| formula | space group | system | method | remark | result |
|---|---|---|---|---|---|
| clean (100) surface of TiN | - | bis(ethylcyclopentadienyl)ruthenium adsorbed on a full inhibitor layer of dichlorodimethylsilane (bound by SiMe2Cl2 → SiC2H6Cl* + Cl*; 1.7 per nm²), less one molecule per cell,, 1.78 nm² cell, gas at 10 Pa | transition-state theory on r2SCAN+rVV10 | not checked against measurements; with estimated vibrations | log10 θ_mol,eq (fractional, non-reactive) at 250 °C -1.7 |
| otherwise H-terminated 4H-SiC(0001) with bilayer steps | - | reaction SiH3* → SiH2* + H* (decomposition of an adsorbed fragment; the group's H moves to a surface C atom that is two bonds from its site) at two neighbouring atoms of a step's edge (C-SiH3 and bare C), 2.62 nm² cell | transition-state theory on ωB97M-V//r2SCAN+rVV10 | r2SCAN+rVV10 missed its lab check on barriers | log k (base 10, s⁻¹), 1100 °C 10.1; log k (base 10, s⁻¹), 1350 °C 10.6; log k (base 10, s⁻¹), 1600 °C 10.9 |
| single-silanol-terminated (101) surface of α-cristobalite SiO2 with a hydroxyl density of 4.9 nm⁻² | - | etch step (*O)SiF3 + CF4(g) → *OCF3 + SiF4(g) (CF4 breaking the last Si-O back bond; once the site has reacted with 2 HF), 1.63 nm² cell | rev-vdW-DF2//r2SCAN+rVV10 | not checked against measurements | energy change on adsorption of the intact reactant (negative if bound) -0.15 eV; reaction energy from separated reactants to separated products -0.10 eV; ΔE_rxn from isolated reactants to adsorbed products (before desorption) -0.13 eV; energy required to desorb the volatile reaction product 0.03 eV |
| Re(0001) with 3.8 F/nm² on the terrace | - | etch step *ReF + *F → ReF2(g) (the Re is an adatom, and takes F from the terrace), 1.05 nm² cell | RPBE//r2SCAN+rVV10 | not checked against measurements | activation barrier 0.41 eV; backward barrier from the adsorbed product state 0.78 eV |
| Rh(CH2CHCH2)(CO)2 + HI + H2 thermal ALD of Rh on an Rh(111) substrate, reactants dosed in the order listed | - | doses: 10 Pa for 2 s then 100 Pa for 10 s then 100 Pa for 10 s, with 5 s purges | a mean-field microkinetic model on optB88-vdW//rev-vdW-DF2 (worse than guessing on published processes) | this model missed its lab check; the model has no sink for the precursor's carbon, so any that stays limits growth; the window has gaps | lower bound of the atomic layer deposition temperature window, scanned over 50–400 °C 75 °C |
| anatase cell of 8 TiO2 units with lanthanum replacing 1 of the titanium atoms and 1 H in the interstices | - | lowest arrangement found, stress-free, space group P1, the ideal anatase cell's axes a ≤ b | DFT (PBEsol) | not checked against measurements | cell length a 3.749 Å; lattice constant b 3.752 Å; cell length c 10.433 Å; cell volume per formula unit 36.68 Å3; maximum angular distortion of the unit cell from 90° 1.6 degrees |
| a free-standing (111) film of 3 cation layers cut from non-polar orthorhombic (Pbcn) Hf0.5Zr0.5O2 | - | indexed on a 4.9 × 5.7 × 5.2 Å cell, Hf and Zr in alternate planes, bare | LDA on r2SCAN+rVV10 geometries | not checked against measurements; it may have no barrier to the lower form; only metastable | surface energy per unit area (mean of both faces) 1.49 J/m2; ΔE vs. bulk monoclinic (P21/c) 942.5 meV per cation; absolute electrostatic potential energy difference between the vacuum regions on either side of the slab 0.08 eV |
| gas-phase EI fragmentation pathway Y(OH)3 + e⁻ → [Y(OH)2]⁺ + OH + 2e⁻ | - | - | r2SCAN-D4//ωB97X-D3(BJ) | not checked against measurements | reaction threshold energy from thermochemistry at 0 K 10.75 eV |
| Cu(100) with 3.9 I/nm² on the terrace | - | etch step *CuI + *I → CuI2(g) (the Cu is an adatom, and takes I from the terrace), 1.01 nm² cell | rev-vdW-DF2//r2SCAN+rVV10 | not checked against measurements; its electronic state is in doubt; the open-shell product is less sure | E_rxn to the isolated products 3.24 eV; desorption energy of the gaseous reaction product 3.26 eV; desorption energy of the gaseous product from its lowest adsorbed form found 3.56 eV |
| Ru(tmm)(CO)3 adsorbed on Ru(0001) | - | tmm: trimethylenemethane | rev-vdW-DF2 | some starts fell apart, so it may be short-lived | ΔE_ZPE upon adsorption -0.12 eV; Bader charge on the adsorbate (net) -0.79 e; Δφ on adsorption at 1.59 nm² per adsorbate -0.27 eV; highest harmonic vibrational frequency of the adsorbate 3111 cm⁻¹ |
| O vacancy near the interface of the (001) face of monoclinic HfO2 on amorphous SiO2 | - | 6.0 Å into the amorphous SiO2 from interface 1, total charge 0, reaction: Si-Si + H2O → Si-OH + H-Si | RPBE | one path at one site in one model; may include a change elsewhere in the stack; not checked against measurements | formation energy of the initial state from the neutral site and gas-phase H2O 0.35 eV; apparent activation energy relative to the separated neutral site and gas-phase H2O 2.12 eV; E_FS − E(site⁰) − E(H2O, gas) -0.16 eV |
| gas-phase reaction AlH2(OH) → AlH + H2O | - | - | PBE0-D3(BJ) | - | magnitude of the imaginary frequency at the transition state 1525 cm⁻¹; internuclear distance of the partially broken Al-H bond in the activated complex 1.721 Å; internuclear distance of the partially broken Al-O bond in the activated complex 1.858 Å; length of the incipient O-H bond at the first-order saddle point 1.300 Å |
| gas-phase reaction CuCp → Cu + Cp | - | - | ωB97M(2)//PBE0-D3(BJ) | not checked against measurements | bond-breaking enthalpy at 298 K 252.2 kJ/mol |
| reaction of [Ru(H2O)6]³⁺ with CHN4⁻ in water to give [Ru(CH2N4)(OH)(H2O)4]²⁺ and H2O | - | ligand, in any protonation state: tetrazolate | LC-ωPBE-D3(BJ)/SMD//B3LYP-D4 with no outer waters | the same calculation in ωB97M-V/SMD missed its lab check; the method's mean absolute error on like measurements is 8.8 log units | log stability constant (log₁₀ K) at 25 °C 20.7 |
| Si2N2O | Cmc21 | P on Si's site next to interstitial H, charge -2 | r2SCAN meta-GGA | such values missed their lab check | defect-induced change in the 1s binding energy of one oxygen atom 4.2 Å from the center of the defect (initial-state model, relative to the perfect crystal) -1.55 eV; defect-induced change in the 1s binding energy of one nitrogen atom 4.3 Å from the center of the defect (initial-state model, relative to the perfect crystal) -1.57 eV |
| Si(100)-(2×1), with one H on each dimer atom, carrying the product of MoO2Br2 → MoOBr2(H)* + O* (with what it took from the surface in brackets) | - | reaction MoHOBr2* + H2 → MoH2OBr* + HBr, 1.18 nm² cell | r2SCAN+rVV10 | not checked against measurements | barrier height measured from the adsorbed state 0.83 eV; ΔE_TS (vs. separated reactants) 0.78 eV; ΔE_r for forming the adsorbed products from the non-interacting reactants 0.46 eV; reaction energy from the separated reactants to the separated products 0.71 eV; reaction energy for desorption of the gaseous product 0.25 eV |
| the bcc Mo(110) / C11b WSi2(110) junction | - | listed from the bottom up, matched at 10:4 surface cells, strained by up to 0.7%, each crystal's close-packed rows turned from the last one's by 5° | RPBE | the same calculation in r2SCAN missed its lab check; an idealized interface; a lower structure may exist | W_a for WSi2 over Mo 3.92 J/m2 |
| ionizing collision of an electron with a free C2H5F molecule producing CH2FCH2 + H⁺ + 2e | - | parent molecule: fluoroethane | B2GP-PLYP-D3(BJ)//ωB97X-D3(BJ) | this method's mean absolute error is over its lab check's limit | reaction threshold energy from thermochemistry at 0 K 17.85 eV |
| low-density non-crystalline InGaZnO4 (mass density 5.53 g/cm³) | - | Ga atom (bonded to 4 O; 3.61 Å from the defect) at an O vacancy (charge +2; the missing O was bonded to 1 Ga and 3 Zn; nearest metals Ga at 2.3 Å, Zn at 2.6 Å, Zn at 3.1 Å, Zn at 3.5 Å and Ga at 3.6 Å) | LAK on r2SCAN geometries | such values missed their lab check; a learned potential made the glass | NQCC C_Q for Ga-71 -22.3 MHz |
| bare Ru(0001) versus 4H-SiC(0001), with one H on each top Si atom | - | initial uptake of bis(cyclopentadienyl)ruthenium with no inhibitor, precursor at 10 Pa | transition-state theory on optB88-vdW//r2SCAN+rVV10 (no better than guessing on published processes) | r2SCAN+rVV10 missed its lab check on sticking probabilities; first steps on ideal surfaces, not a film's selectivity; this approach missed its lab check on selectivity; uptake on H-terminated SiC may be too high; uptake on Ru(0001) may be too high | log10 of the uptake rate on Ru(0001) over that on H-terminated SiC (150 °C) 33.0; log10 of the uptake rate on Ru(0001) over that on H-terminated SiC (250 °C) 27.3; log10 of the uptake rate on Ru(0001) over that on H-terminated SiC (350 °C) 23.4 |
| AlEt3 adsorbed on Si0.5Ge0.5(100)-(2×1), with one H on each dimer atom | - | coverage 0.82 per nm², intact | r2SCAN+rVV10 | one random arrangement of the alloy; at best metastable, as a reacted form is lower in r2SCAN+rVV10 | adsorption-induced deformation energy of the surface 0.04 eV; energy cost of distorting the adsorbate from its free geometry to its adsorbed geometry 0.09 eV; adsorbate-slab interaction energy, excluding deformation energies -0.85 eV; nonlocal dispersion contribution to the adsorption energy -0.45 eV |
| an extra Co atom in hydrogenated amorphous silicon carbonitride (SiCN:H) with 39% H | - | charge 0, mean over cells | PBEsol on r2SCAN geometries | not checked against measurements; the glass is a bond-switching model | E_m for migration 10 Å away from the lowest-energy site 1.72 eV |
| α-aluminium oxide | R-3c, #167 | C_O–C_O center, charge -2, atom: Al with 3 O at 1.83 to 1.92 Å and 2 C at 1.86 to 1.93 Å, 1.9 Å from the defect | HSE06 ΔSCF on r2SCAN geometries | such values missed their lab check, which had only other elements | ΔE_B(Al 2p) relative to the perfect crystal -2.83 eV |
| Li2PtIn | F-43m | - | TASK | not checked against measurements | ballistic conductance per unit area across the (001) plane 0.805 ×10¹⁵ S/m²; ballistic conductance per unit area across the (110) plane 0.767 ×10¹⁵ S/m²; ballistic conductance per unit area across the (111) plane 0.774 ×10¹⁵ S/m²; orientation-averaged ballistic conductance per unit area 0.780 ×10¹⁵ S/m² |
| a-Ta2O5 with a surface OH coverage of 4.7 per nm² | - | reaction MoCl5 → MoCl4* + Cl* at a full inhibitor layer of aniline (bound by aniline + OH* → C6H6N* + H2O; 3.9 per nm²), 1.27 nm² cell, gas at 10 Pa | transition-state theory on optB88-vdW//r2SCAN+rVV10 | not checked against measurements; from a constrained structure, not a true saddle; its electronic state is in doubt; one patch of a glass that a learned potential made; other bonds change too; the adsorbed precursor is ionized, so this holds only at about one per cell; the constraint may raise the top; the product can fall back, so it assumes a further step that takes 1 s; the slab has a lower form; with estimated vibrations | log10 of the net rate per site in s⁻¹ at 250 °C, ignoring competing reactions -17.2; log10 of the net rate per site in s⁻¹ at 400 °C, ignoring competing reactions -16.3; log10 of the net rate per site in s⁻¹ at 550 °C, ignoring competing reactions -15.7 |
| C96H54 model of a-C:H at 36 at% H | - | one NO molecule, at one cell's lowest site, centred 1.66 Å from the nearest atom of the undisturbed glass, closest contact O to H 1.96 Å | r2SCAN on r2SCAN+rVV10 geometries | not checked against measurements; the glass is a bond-switching model; the search can miss sites where the gas takes an electron or reacts | incorporation energy E_inc (free-gas reference, negative means bound) 0.18 eV |
| the gas-phase dissociative ionization e⁻ + SnH(NMe2) → SnH⁺ + NMe2 + 2 e⁻ | - | - | ωB97M-V//ωB97X-D3(BJ) | not checked against measurements | reaction threshold energy from thermochemistry at 0 K 9.91 eV |
| N on O's site in amorphous In-Ga oxide (In:Ga = 1:1) | - | at an O site originally bonded to Ga at 1.84 Å, Ga at 1.84 Å, In at 2.18 Å | HSE06 (relaxed in HSE06) | a learned potential made the glass; not checked against measurements, and a related check on crystals missed; one site in one model | V_O filling energy per ½N2 (charge 0 vacant, -1 occupied, ε_F at the CBM, negative if energy is released) 0.11 eV; V_O filling energy per ½N2 (charge +2 vacant, -1 occupied, ε_F at the CBM, negative if energy is released) 0.33 eV |
| Te_P in single-layer phosphorene without substrate | - | - | rev-vdW-DF2 | not checked against measurements | formation energy when neutral (from solid Te and black P) 1.22 eV; formation energy when neutral (with P from the monolayer itself and the rest from the elements) 1.32 eV |
| gas-phase reaction TiH2 → TiH + H | - | - | a collision-limit estimate on r2SCAN-D4//PBE0-D3(BJ) | not checked against measurements | log₁₀ of the upper-bound high-pressure-limit rate coefficient in s⁻¹ at 200 °C -12.3; log₁₀ of the upper-bound high-pressure-limit rate coefficient in s⁻¹ at 300 °C -7.4; log₁₀ of the upper-bound high-pressure-limit rate coefficient in s⁻¹ at 400 °C -3.9 |
| (111) crystal plane of beta-phase PbF2, as a surface | - | reaction Pb(CH3)* + F* → Pb vacancy + PbF(CH3)(g) at a top Pb atom (originally bonded to 7 F), 1.35 nm² cell | r2SCAN+rVV10 | not checked against measurements; the vacancy's form may be peculiar to r2SCAN+rVV10 | E_des of the etch product 2.15 eV |
| titanium rhenium silicide (TiReSi) | P-62m, #189 | r2SCAN structure | r2SCAN + Boltzmann transport with a constant mean free path | this method missed its lab check; so anisotropic that a polycrystal's value can lie far from the mean | ordinary R_H at 295 K (H ∥ a, low-field limit, negative if electron-like) 13.3 ×10⁻¹⁰ m³/C; weak-field ordinary Hall constant at 295 K for a c-axis field (positive if hole-like) 23.0 ×10⁻¹⁰ m³/C; directionally averaged low-field Hall coefficient R_0 at T = 295 K 16.6 ×10⁻¹⁰ m³/C |